Simulation summary

hexagonal Be (0001) on hexagonal Al₅C₃N (0001); r2SCAN+rVV10 with HSE06 band edges (remark: this method failed a lab check: a barrier's change between two metals on one substrate); barrier height Φ_Bn: 1.62 eV; barrier height Φ_Bp: 0.677 eV
C15 NdMg₂ (111) on cubic MgS (100); r2SCAN+rVV10 with HSE06 band edges (remark: this method failed a lab check: a barrier's change between two metals on one substrate; 4f levels left out); barrier height Φ_Bn: 0.887 eV; barrier height Φ_Bp: 2.95 eV